Simulation summary

Formula, Space group, Theory, Magnetic moment [μB per atom]
La₆WO₁₂, #148, r2SCAN meta-GGA, 0.00